RPBE//r2SCAN+rVV10 predicts that the reaction O-SiMe2(NMe2)* + O3 → O-SiMe(NMe2)(OOOMe)* (oxidant's insertion; following O-H* + SiMe2(NMe2)2 → O-SiMe2(NMe2)* + HNMe2; the grafted Si is bonded to one O of the surface) on hydroxylated α-cristobalite SiO<sub>2</sub>(101) with 4.9 single silanols per nm² (1.63 nm² simulation cell) (remark: not checked against measurements) has an adsorption energy of the reactant before it reacts (negative values mean binding) of 0.26 eV and a product energy referenced to the separated reactants of -1.98 eV.
HSE06-D3(BJ)//r2SCAN+rVV10 gives the reaction Si-H* + Zr(NMe2)4 → Si-Zr(NMe2)3* + HNMe2 (ligand exchange on a hydrogen-ended surface) on Si(111), with one H on each top Si atom (1.15 nm² cell) (remark: not checked against measurements) a ΔE<sub>ads</sub> of the pre-reaction complex (negative when bound) of -0.79 eV, a reaction energy after byproduct desorption, relative to the separated reactants of -0.52 eV, an energy change on going from infinitely separated reactants to surface-bound products, before any desorb of -0.83 eV and a ΔE<sub>des</sub> (gaseous product) of 0.31 eV.